[OFR2] IrCo4Al5 [Cmmm, No. 65], (100) face, d_slab = 8.1 Å (remark: doubtful: it includes the strain energy of another functional's geometry): surface energy = 2.3 J/m2
[MS-PBEl] ZrAg2In [P4mm], (110) surface, 6.8 Å film (remark: doubtful: it includes the strain energy of another functional's geometry): surface energy = 1.1 J/m2
[PET-MAD-S 1.6 (machine-learned potential)] Y3PdAg2 [P4/mmm], (110) surface, 5.0 Å film: surface energy = 1.0 J/m2
[HSE06] In2AuCoSb2 [R-3m, No. 166], (11-20) face, d_slab = 6.7 Å (remark: doubtful: it includes the strain energy of another functional's geometry): surface energy = 0.7 J/m2